Calculated properties

Formula	Space group	System	Functional	Result
Fe2P2O7	-	(010) film, about 12 Å thick, with Co for the outermost Fe	PBEsol	E_vac − E_CBM 5.17 eV
Ta2Mo (100) surface	C2/m	8.0 Å film	r2SCAN	workfunction 3.93 eV